Pr$_{2}$NiAs$_{2}$ (P6$_{3}$/mmc, #194) / DFT (r2SCAN) / calculated density 7.05 g/cm^3 / decomposition energy ΔE$_{d}$ (compound minus competing phases) 46 meV per atom / D(E$_{F}$) 0.27 per eV per atom